Calculated properties

With HSE06 on r²SCAN geometries, we obtain for an In atom (bonded to 6 O; 3.40 Å from the defect) at interstitial H (charge -1; as H on metal; nearest metals In at 1.8 Å, In at 2.0 Å, In at 3.3 Å, Zn at 3.4 Å and Ga at 3.4 Å) in amorphous InGaZnO4 with a low mass density of 5.53 g cm⁻³ (remark: such values missed their lab check, which had only other elements; a learned potential made the glass; usually not the lowest form at this charge; the sign means little, as η is near 1) a C_Q(¹¹⁵In) of 209 MHz. Calculations on the reaction H2 → H* + H* (on the surface's metal atoms) on Cu(100), with half a layer of Cl in fourfold hollows (c(2×2)) (surface cell area 1.01 nm², p = 10 Pa) with transition-state theory on r²SCAN+rVV10 (remark: this method missed its lab check on barriers; with estimated vibrations) yield a base-10 logarithm of the Arrhenius A factor for reaction from the adsorbed precursor state in s⁻¹ at 250 °C of 9.2 and a log10 of the forward rate constant from the adsorbed state (s⁻¹) at 250 °C of -5.3. Calculations on the gas-phase dissociative electron attachment e⁻ + Sn(tBu)(NMe2) → Sn(NMe2) + tBu⁻ with B2GP-PLYP-D3(BJ)//ωB97X-D3(BJ) (remark: not checked against measurements) yield a thermochemical onset at 0 K of 2.08 eV. With HISS, we obtain for F_O in amorphous In-Ga-Zn-O (In:Ga:Zn = 2:1:3) (O position with first-shell Zn at 1.98, 2.08 Å and In at 2.17, 2.22 Å in the undefected host, EF at the CB minimum, (1/2)F2 and (1/2)O2 as energy references) (remark: a learned potential made the glass; not checked against measurements; one site in one model; in a larger cell the conduction band may take its electrons) a charged-state formation energy (q = -1) of 1.25 eV. Calculations on the aqueous equilibrium [Mg(NH2OH)(H2O)5]²⁺ ⇌ [Mg(NH2OH)(OH)(H2O)4]⁺ + H⁺ (ligand, in any protonation state: hydroxylamine) with ωB97M-V/C-PCM//B3LYP-D4 with no outer waters and a literature proton hydration energy (remark: the same calculation in ωB97M-V/SMD missed its lab check) yield a −log₁₀ Ka (T = 25 °C) of 5.2. With rev-vdW-DF2, we obtain for BH2 adsorbed on Rh(111) precovered with 7.0 Cl per nm² (1.01 nm² cell) a d_min(B–Rh), adsorbate B to surface Rh of 2.08 Å, a d_min(H–Rh), adsorbate H to surface Rh of 1.63 Å and a longest B-H bond length in the adsorbate of 1.47 Å. Calculations on the reaction O-H* + Hf(NMe2)4 → O-Hf(NMe2)3* + HNMe2 (Hf(NMe2)4 = tetrakis(dimethylamido)hafnium) at a full inhibitor layer of (dimethylamino)trimethylsilane (bound by SiMe3(NMe2) + H* → SiC3H9* + C2H7N; 0.7 per nm²) on SiOCH, modeled as methylated amorphous SiO2 with 2.8 Si-CH3 and 1.4 OH per nm² (1.45 nm² supercell) with ωB97M-V//r²SCAN+rVV10 (remark: not checked against measurements; one patch of a glass that a learned potential made; the slab may have a lower form) yield a reaction energy with the products still adsorbed, referenced to the separated reactants of -1.73 eV and a reaction energy between isolated reactants and isolated products of -1.04 eV. With a collision-limit estimate on ωB97M-V//PBE0-D3(BJ), we obtain for the gas-phase reaction WCl5(NEt2) → WCl5 + NEt2 (remark: not checked against measurements; unsure, as CCSD(T) disagrees; spin-orbit coupling is treated only roughly) a log10(k∞,max/s⁻¹) at 200 °C of 0.7, a log10(k∞,max/s⁻¹) at 300 °C of 4.0 and a log10(k∞,max/s⁻¹) at 400 °C of 6.4.